When TlYMnSe3 (Cmcm) is calculated with r2SCAN+rVV10, the hole effective mass along b is 0.77 m_0, the effective mass of holes in the a direction is 0.83 m_0 and the hole mass parallel to the c-axis is 1.9 m_0.

When cubic La$_{4}$Rh$_{7}$Ga$_{6}$ (#229) is calculated with DFT-r2SCAN, the Ga 4s orbital occupancy per atom is 1.2, the centre of gravity of the occupied Ga 4s states with respect to the Fermi energy is -6.38 eV, the Ga 4p orbital occupancy per atom is 2.0 and the centre of gravity of the occupied Ga 4p states with respect to the Fermi energy is -2.51 eV.